Calculated properties

compound; space group; case; theory; remark; surface energy σ [J/m2]
orthorhombic Pt3InGe5(031) surface; Imm2, no. 44; -; r²SCAN; -; 0.7
orthorhombic Si5O4N4(101) surface; Pmn21, no. 31; -; r²SCAN; may be polar; 2.2
Na3MgAlSnO6; C2; (10-1) surface; r²SCAN; -; 0.9
Ba2Bi; I4/mmm; (101) surface; r2SCAN+rVV10; -; 0.5
monoclinic Cu2IrO5(100) surface; C2/c, no. 15; -; r²SCAN; -; 0.8
triclinic Li16Zn8Al16Se39(101) surface; P1, no. 1; -; r2SCAN+rVV10; -; 0.7
monoclinic (NH4)3Zn5In2F15(10-2) surface; C2, no. 5; -; r²SCAN; -; 0.4
orthorhombic Cu3Sn(010) surface; Cmcm, no. 63; -; r²SCAN; -; 0.9